Calculated properties

r²SCAN gives vanadium antimonide (V₅Sb₄) in I4/m a nearest neighbours (V–Sb) of 2.69 Å and a nearest neighbours (V–V) of 2.85 Å.
r²SCAN predicts that radium titanium fluoride (RaTiF₆) in R3̄m has a hole mass (in the ab plane) of 2.7 m_e and a hole mass (along c) of 10 m_e.
r²SCAN gives sodium barium nickel hydride (NaBaNiH₃) in P6₃/mmc an electron mass (in the ab plane) of 1.0 m_e and an electron mass (along c) of 0.24 m_e.
HSE predicts that magnesium indium gallium selenide (MgInGaSe₄) in I4̄ has a calculated band gap of 2.67 eV.